Relaxed structures from a DFT study of W on Si's site at the 90° Shockley partial in Si (Fd-3m)

They can include metastable forms and reference structures, such as a clean host or a free molecule. Learned potentials proposed many of the starting structures, and made any amorphous part.

The defect in the dipole's cell (Si575W, charge +2, net moment 0.7 μB), relaxed in r2SCAN:
576
Lattice="18.8433 -18.9121 -0.0004 21.0148 18.9121 -0.0003 0 0 15.3992" pbc="T T T"
Si 16.456 -12.985 0.046
Si 23.083 -12.996 0.045
Si 18.672 -12.205 0.04
Si 25.258 -12.164 0.037
Si 11.942 -9.825 0.031
Si 18.634 -9.844 -0.001
Si 14.177 -9.033 -0.001
Si 9.705 -5.785 0.047
Si 30.758 5.846 0.04
Si 32.978 6.698 0.047
Si 26.265 9.047 0.003
Si 28.499 9.86 0.033
Si 15.158 12.184 0.029
Si 21.753 12.21 0.037
Si 17.336 13.009 0.037
Si 23.97 12.993 0.048
Si 21.006 -16.154 0.101
Si 16.559 -15.346 0.087
Si 7.475 -6.654 0.052
Si 9.693 -3.37 0.068
Si 5.064 -2.751 0.108
Si 31.699 -2.778 0.087
Si 35.36 2.768 0.097
Si 8.65 2.894 0.128
Si 30.806 3.457 0.056
Si 4.343 3.563 0.102
Si 17.226 15.363 0.088
Si 23.866 15.355 0.091
Si 19.408 16.164 0.096
Si 37.931 -0.39 0.187
Si 2.477 0.399 0.191
Si 35.67 0.409 0.238
Si 4.734 -0.396 0.26
Si 31.21 -0.45 0.28
Si 9.09 0.617 0.533
Si 11.361 0.629 1.424
W 27.074 -0.992 1.598
Si 15.746 -0.393 1.69
Si 24.622 0.393 1.718
Si 19.867 -3.554 1.83
Si 26.417 -3.609 1.832
Si 13.146 -3.469 1.824
Si 22.097 -2.761 1.83
Si 28.678 -2.84 1.824
Si 15.446 -2.738 1.819
Si 22.373 -0.418 1.771
Si 18.01 0.398 1.754
Si 18.293 2.748 1.815
Si 25.018 2.733 1.823
Si 11.78 2.911 1.782
Si 27.339 3.446 1.808
Si 13.995 3.598 1.8
Si 20.531 3.551 1.828
Si 14.057 5.938 1.841
Si 15.292 -9.834 1.929
Si 21.943 -9.849 1.92
Si 28.522 -9.798 1.865
Si 17.522 -9.058 1.918
Si 24.146 -9.051 1.911
Si 30.732 -6.784 1.856
Si 17.547 -6.695 1.877
Si 24.155 -6.703 1.874
Si 26.376 -5.964 1.859
Si 19.778 -5.913 1.87
Si 32.894 -5.934 1.942
Si 13.084 -5.849 1.879
Si 27.361 5.838 1.878
Si 20.64 5.911 1.867
Si 16.261 6.71 1.863
Si 22.874 6.697 1.876
Si 9.688 6.797 1.859
Si 16.28 9.056 1.902
Si 22.904 9.062 1.917
Si 11.904 9.811 1.863
Si 25.137 9.84 1.93
Si 18.478 9.858 1.914
Si 17.693 -16.141 2.02
Si 19.894 -15.353 2.018
Si 13.096 -13.004 1.979
Si 19.784 -12.995 1.971
Si 15.322 -12.205 1.966
Si 21.986 -12.205 1.964
Si 10.818 -9.018 1.958
Si 10.826 -6.615 1.961
Si 6.319 -5.887 1.982
Si 32.803 -3.588 1.989
Si 6.242 -3.515 2.02
Si 34.955 -2.745 2.013
Si 8.464 -2.649 2.029
Si 31.971 2.693 2.016
Si 5.44 2.764 2.038
Si 34.194 3.537 2.015
Si 7.571 3.656 2.041
Si 7.509 5.988 1.969
Si 29.61 6.638 1.954
Si 29.613 9.04 1.959
Si 18.436 12.214 1.956
Si 25.109 12.213 1.967
Si 20.637 13.002 1.967
Si 20.524 15.36 2.012
Si 22.726 16.148 2.023
Si 1.403 -0.403 2.108
Si 34.514 -0.409 2.143
Si 39.008 0.409 2.102
Si 5.803 0.418 2.208
Si 32.182 0.327 2.262
Si 8.085 -0.313 2.393
Si 12.376 -0.303 3.418
Si 28.047 0.299 3.416
Si 14.671 0.409 3.591
Si 12.023 -2.643 3.741
Si 25.603 -0.488 3.653
Si 19.076 -0.4 3.69
Si 21.33 0.412 3.7
Si 15.003 2.753 3.718
Si 21.623 2.762 3.748
Si 17.226 3.543 3.743
Si 23.89 3.544 3.744
Si 10.778 3.758 3.733
Si 18.628 -9.851 3.849
Si 25.225 -9.833 3.843
Si 20.842 -9.068 3.841
Si 27.423 -9.06 3.794
Si 14.168 -9.044 3.85
Si 14.193 -6.663 3.81
Si 20.858 -6.713 3.801
Si 27.432 -6.739 3.794
Si 29.646 -6.056 3.774
Si 16.447 -5.902 3.798
Si 23.073 -5.932 3.797
Si 29.643 -3.75 3.75
Si 23.126 -3.586 3.758
Si 16.542 -3.538 3.753
Si 18.801 -2.752 3.756
Si 25.339 -2.818 3.759
Si 28.421 2.657 3.751
Si 17.329 5.901 3.783
Si 23.986 5.909 3.795
Si 10.783 6.063 3.773
Si 13.002 6.743 3.77
Si 19.544 6.7 3.795
Si 26.243 6.664 3.805
Si 26.264 9.049 3.849
Si 13.002 9.064 3.789
Si 19.574 9.061 3.834
Si 21.79 9.848 3.846
Si 15.193 9.856 3.824
Si 16.555 -15.351 3.938
Si 16.451 -12.991 3.897
Si 23.082 -12.998 3.896
Si 18.668 -12.21 3.89
Si 25.257 -12.167 3.889
Si 11.93 -9.841 3.882
Si 7.475 -6.653 3.902
Si 9.705 -5.784 3.897
Si 9.693 -3.37 3.918
Si 35.354 2.763 3.947
Si 30.743 3.402 3.909
Si 30.722 5.813 3.895
Si 32.954 6.674 3.899
Si 28.498 9.861 3.882
Si 15.152 12.197 3.861
Si 21.753 12.21 3.886
Si 17.333 13.011 3.882
Si 23.97 12.993 3.897
Si 17.218 15.365 3.93
Si 23.866 15.354 3.939
Si 19.402 16.164 3.938
Si 21.006 -16.156 3.95
Si 31.759 -2.854 3.961
Si 5.064 -2.751 3.957
Si 37.898 -0.393 4.011
Si 2.476 0.398 4.039
Si 35.618 0.398 4.05
Si 8.652 2.894 3.978
Si 4.342 3.561 3.952
Si 4.735 -0.396 4.109
Si 31.242 -0.58 4.308
Si 9.092 0.617 4.383
Si 28.98 -0.624 5.309
Si 11.364 0.63 5.274
Si 15.744 -0.393 5.543
Si 28.629 -2.911 5.646
Si 22.407 -0.393 5.611
Si 18.006 0.4 5.61
Si 24.666 0.434 5.612
Si 11.781 2.911 5.633
Si 28.522 -9.801 5.718
Si 30.737 -6.786 5.712
Si 17.551 -6.692 5.728
Si 24.152 -6.712 5.727
Si 13.082 -5.85 5.73
Si 19.783 -5.907 5.723
Si 26.356 -5.945 5.704
Si 26.421 -3.61 5.675
Si 13.144 -3.47 5.675
Si 19.884 -3.546 5.685
Si 15.443 -2.738 5.672
Si 22.12 -2.742 5.688
Si 18.294 2.749 5.665
Si 24.994 2.774 5.672
Si 27.297 3.486 5.687
Si 13.997 3.599 5.651
Si 20.533 3.551 5.677
Si 14.058 5.938 5.691
Si 20.639 5.912 5.716
Si 27.349 5.866 5.734
Si 16.262 6.712 5.71
Si 22.874 6.696 5.725
Si 9.688 6.795 5.71
Si 16.279 9.06 5.745
Si 11.905 9.809 5.714
Si 13.091 -13.009 5.828
Si 19.782 -12.999 5.821
Si 15.318 -12.207 5.816
Si 21.982 -12.209 5.815
Si 21.94 -9.855 5.771
Si 15.291 -9.835 5.779
Si 17.522 -9.057 5.769
Si 24.137 -9.054 5.763
Si 10.816 -9.019 5.809
Si 10.825 -6.616 5.811
Si 32.911 -5.966 5.802
Si 6.318 -5.887 5.832
Si 7.51 5.986 5.82
Si 29.603 6.639 5.81
Si 29.612 9.042 5.81
Si 22.904 9.061 5.766
Si 25.136 9.84 5.779
Si 18.479 9.857 5.762
Si 18.435 12.214 5.802
Si 25.108 12.213 5.816
Si 20.636 13.002 5.815
Si 17.69 -16.145 5.868
Si 19.891 -15.356 5.866
Si 32.845 -3.633 5.87
Si 6.241 -3.516 5.87
Si 34.978 -2.751 5.871
Si 8.464 -2.65 5.879
Si 1.39 -0.406 5.948
Si 38.987 0.403 5.933
Si 31.958 2.674 5.868
Si 5.44 2.763 5.887
Si 34.182 3.532 5.86
Si 7.571 3.655 5.891
Si 20.521 15.36 5.857
Si 22.724 16.146 5.869
Si 34.578 -0.408 6.017
Si 5.805 0.417 6.056
Si 8.086 -0.313 6.242
Si 32.286 0.327 6.179
Si 12.377 -0.302 7.27
Si 28.046 0.326 7.322
Si 14.673 0.41 7.445
Si 19.087 -0.399 7.538
Si 25.767 -0.408 7.476
Si 27.421 -9.057 7.644
Si 27.423 -6.738 7.63
Si 29.64 -6.054 7.624
Si 16.448 -5.901 7.648
Si 23.091 -5.896 7.644
Si 29.644 -3.75 7.592
Si 16.545 -3.537 7.603
Si 23.195 -3.539 7.608
Si 18.805 -2.75 7.606
Si 25.414 -2.748 7.584
Si 12.023 -2.643 7.592
Si 21.346 0.411 7.552
Si 28.411 2.665 7.608
Si 15.006 2.754 7.57
Si 21.62 2.762 7.601
Si 17.229 3.545 7.594
Si 23.881 3.55 7.611
Si 10.777 3.757 7.583
Si 17.329 5.905 7.633
Si 23.981 5.913 7.649
Si 10.782 6.062 7.624
Si 13.001 6.742 7.62
Si 19.547 6.699 7.647
Si 13.003 9.062 7.641
Si 16.454 -12.987 7.745
Si 23.082 -12.999 7.745
Si 18.671 -12.205 7.739
Si 25.257 -12.167 7.738
Si 11.93 -9.842 7.732
Si 18.635 -9.843 7.698
Si 25.224 -9.834 7.691
Si 20.85 -9.055 7.69
Si 14.168 -9.044 7.7
Si 14.194 -6.663 7.659
Si 20.877 -6.695 7.651
Si 9.704 -5.784 7.748
Si 30.723 5.807 7.746
Si 26.235 6.674 7.666
Si 32.953 6.672 7.749
Si 19.574 9.059 7.684
Si 26.26 9.055 7.703
Si 15.199 9.841 7.678
Si 21.791 9.846 7.697
Si 28.497 9.862 7.734
Si 15.165 12.176 7.721
Si 21.752 12.209 7.735
Si 17.34 13.005 7.735
Si 23.97 12.988 7.748
Si 21.007 -16.157 7.798
Si 16.557 -15.348 7.784
Si 7.474 -6.652 7.752
Si 9.693 -3.369 7.769
Si 31.77 -2.879 7.81
Si 5.062 -2.753 7.806
Si 35.357 2.764 7.795
Si 8.651 2.894 7.828
Si 30.739 3.393 7.764
Si 4.343 3.561 7.8
Si 17.235 15.359 7.787
Si 23.864 15.351 7.789
Si 19.414 16.162 7.792
Si 37.926 -0.393 7.87
Si 2.473 0.397 7.878
Si 35.663 0.404 7.92
Si 4.732 -0.397 7.953
Si 31.324 -0.602 8.197
Si 9.09 0.616 8.234
Si 11.361 0.63 9.125
Si 29.079 -0.62 9.162
Si 15.752 -0.392 9.393
Si 24.688 0.409 9.414
Si 26.366 -5.931 9.547
Si 26.435 -3.594 9.509
Si 13.147 -3.469 9.525
Si 19.896 -3.542 9.531
Si 28.646 -2.9 9.493
Si 15.448 -2.737 9.522
Si 22.13 -2.738 9.526
Si 22.427 -0.39 9.468
Si 18.019 0.399 9.461
Si 18.298 2.749 9.518
Si 24.993 2.753 9.527
Si 11.78 2.912 9.483
Si 20.538 3.548 9.536
Si 27.291 3.487 9.543
Si 13.995 3.601 9.501
Si 14.056 5.94 9.543
Si 15.294 -9.833 9.628
Si 21.945 -9.849 9.619
Si 28.521 -9.801 9.567
Si 17.525 -9.054 9.618
Si 24.141 -9.045 9.609
Si 30.736 -6.785 9.56
Si 17.556 -6.69 9.577
Si 24.162 -6.701 9.57
Si 19.788 -5.902 9.57
Si 13.084 -5.849 9.579
Si 20.642 5.909 9.57
Si 27.35 5.864 9.589
Si 16.262 6.71 9.564
Si 22.876 6.695 9.583
Si 9.687 6.795 9.56
Si 16.28 9.057 9.603
Si 22.904 9.06 9.62
Si 11.904 9.811 9.564
Si 25.139 9.832 9.64
Si 18.48 9.854 9.614
Si 17.697 -16.141 9.714
Si 19.897 -15.352 9.714
Si 13.096 -13.007 9.677
Si 19.786 -12.995 9.669
Si 15.322 -12.204 9.664
Si 21.985 -12.204 9.663
Si 10.816 -9.018 9.658
Si 10.826 -6.615 9.66
Si 32.916 -5.979 9.653
Si 6.316 -5.887 9.682
Si 32.855 -3.65 9.718
Si 6.239 -3.515 9.719
Si 34.984 -2.754 9.722
Si 8.461 -2.65 9.729
Si 31.97 2.668 9.717
Si 5.438 2.763 9.736
Si 34.189 3.533 9.708
Si 7.569 3.655 9.74
Si 7.509 5.986 9.669
Si 29.604 6.639 9.659
Si 29.613 9.041 9.659
Si 18.438 12.21 9.655
Si 25.108 12.208 9.672
Si 20.639 12.999 9.667
Si 20.526 15.357 9.712
Si 22.727 16.146 9.721
Si 1.409 -0.404 9.797
Si 39.019 0.41 9.783
Si 34.619 -0.405 9.879
Si 5.798 0.416 9.905
Si 8.081 -0.314 10.091
Si 32.341 0.327 10.052
Si 12.376 -0.303 11.117
Si 28.102 0.318 11.186
Si 25.807 -0.409 11.288
Si 14.671 0.41 11.29
Si 29.651 -3.742 11.441
Si 23.202 -3.535 11.449
Si 25.421 -2.743 11.42
Si 12.021 -2.643 11.44
Si 19.098 -0.399 11.395
Si 21.361 0.407 11.403
Si 15.004 2.753 11.418
Si 17.227 3.544 11.444
Si 10.775 3.759 11.434
Si 18.639 -9.839 11.547
Si 25.225 -9.831 11.538
Si 20.854 -9.051 11.538
Si 27.421 -9.052 11.492
Si 14.172 -9.041 11.548
Si 14.197 -6.661 11.508
Si 20.882 -6.692 11.498
Si 27.426 -6.733 11.473
Si 29.642 -6.047 11.473
Si 16.452 -5.898 11.496
Si 23.096 -5.892 11.488
Si 16.552 -3.535 11.453
Si 18.816 -2.749 11.454
Si 28.429 2.659 11.453
Si 21.633 2.758 11.46
Si 23.9 3.542 11.467
Si 17.329 5.902 11.485
Si 23.989 5.905 11.506
Si 10.781 6.065 11.475
Si 26.252 6.643 11.539
Si 13 6.746 11.472
Si 19.546 6.699 11.498
Si 13 9.068 11.494
Si 19.574 9.059 11.536
Si 15.196 9.845 11.534
Si 21.791 9.846 11.549
Si 21.005 -16.156 11.649
Si 16.569 -15.341 11.632
Si 16.462 -12.981 11.593
Si 23.082 -12.997 11.595
Si 18.677 -12.2 11.588
Si 25.256 -12.165 11.587
Si 11.933 -9.838 11.581
Si 7.473 -6.654 11.601
Si 9.704 -5.785 11.597
Si 9.692 -3.37 11.617
Si 35.374 2.771 11.64
Si 30.751 3.401 11.607
Si 30.73 5.812 11.592
Si 32.959 6.678 11.596
Si 26.268 9.035 11.564
Si 28.497 9.86 11.584
Si 15.161 12.182 11.582
Si 21.753 12.209 11.588
Si 17.34 13.003 11.586
Si 23.97 12.992 11.599
Si 17.229 15.355 11.641
Si 23.865 15.354 11.641
Si 19.411 16.16 11.645
Si 31.782 -2.882 11.65
Si 5.063 -2.751 11.658
Si 37.963 -0.39 11.716
Si 2.472 0.398 11.737
Si 8.65 2.894 11.678
Si 4.342 3.562 11.651
Si 4.731 -0.396 11.808
Si 35.722 0.416 11.759
Si 31.347 -0.606 12.038
Si 9.089 0.616 12.082
Si 11.361 0.628 12.973
Si 29.124 -0.589 13.065
Si 15.746 -0.393 13.24
Si 24.716 0.43 13.206
Si 26.439 -3.586 13.343
Si 28.642 -2.87 13.329
Si 22.443 -0.397 13.327
Si 18.009 0.399 13.304
Si 11.779 2.91 13.332
Si 28.519 -9.793 13.417
Si 30.731 -6.773 13.413
Si 17.559 -6.687 13.426
Si 24.162 -6.7 13.415
Si 19.792 -5.902 13.418
Si 26.365 -5.925 13.39
Si 13.083 -5.849 13.428
Si 13.145 -3.469 13.372
Si 19.903 -3.542 13.383
Si 15.444 -2.738 13.368
Si 22.147 -2.744 13.376
Si 18.295 2.748 13.366
Si 25.029 2.76 13.393
Si 27.359 3.397 13.444
Si 20.534 3.548 13.382
Si 13.994 3.599 13.35
Si 14.056 5.938 13.391
Si 20.64 5.909 13.419
Si 16.261 6.71 13.414
Si 22.876 6.692 13.432
Si 9.687 6.801 13.412
Si 11.902 9.82 13.418
Si 13.108 -12.993 13.524
Si 19.785 -12.995 13.52
Si 15.332 -12.195 13.513
Si 21.985 -12.204 13.513
Si 15.299 -9.826 13.477
Si 21.945 -9.849 13.468
Si 10.818 -9.018 13.507
Si 17.53 -9.05 13.467
Si 24.142 -9.045 13.457
Si 10.826 -6.615 13.509
Si 32.908 -5.959 13.512
Si 6.318 -5.887 13.532
Si 27.376 5.806 13.465
Si 7.509 5.988 13.518
Si 29.612 6.638 13.51
Si 29.613 9.04 13.507
Si 16.28 9.056 13.454
Si 22.905 9.058 13.47
Si 25.137 9.839 13.484
Si 18.479 9.856 13.465
Si 18.437 12.212 13.508
Si 25.108 12.212 13.518
Si 20.637 13.002 13.518
Si 17.694 -16.141 13.569
Si 19.895 -15.352 13.566
Si 32.822 -3.625 13.588
Si 6.241 -3.515 13.57
Si 34.969 -2.755 13.573
Si 8.463 -2.649 13.579
Si 31.999 2.695 13.551
Si 5.439 2.765 13.586
Si 34.21 3.551 13.551
Si 7.57 3.657 13.59
Si 20.525 15.36 13.564
Si 22.727 16.149 13.573
Si 1.403 -0.402 13.659
Si 34.677 -0.398 13.697
Si 39.008 0.409 13.652
Si 5.801 0.418 13.757
Si 32.44 0.363 13.832
Si 8.083 -0.313 13.942
Si 12.375 -0.303 14.967
Si 25.674 -0.447 15.123
Si 14.67 0.409 15.14
Si 19.084 -0.4 15.234
Si 21.343 0.407 15.24
Si 27.42 -9.047 15.346
Si 27.426 -6.721 15.316
Si 29.64 -6.031 15.33
Si 16.451 -5.897 15.345
Si 23.09 -5.916 15.34
Si 29.598 -3.721 15.291
Si 23.167 -3.567 15.322
Si 16.545 -3.535 15.298
Si 25.394 -2.8 15.269
Si 18.805 -2.75 15.296
Si 12.022 -2.644 15.29
Si 15.003 2.753 15.267
Si 21.625 2.757 15.304
Si 17.226 3.543 15.292
Si 23.893 3.535 15.313
Si 10.776 3.757 15.282
Si 17.328 5.902 15.334
Si 10.782 6.063 15.323
Si 13.001 6.742 15.32
Si 19.544 6.7 15.346
Si 13.001 9.064 15.34
Si 25.225 -9.829 15.387
Si 20.85 -9.06 15.388
Si 14.198 -6.656 15.357
Si 20.871 -6.703 15.35
Si 28.854 0.15 15.388
Si 28.582 2.564 15.353
Si 23.989 5.902 15.353
Si 26.245 6.66 15.366
Si 19.574 9.061 15.385
Si 15.196 9.847 15.383
Si 21.79 9.848 15.397
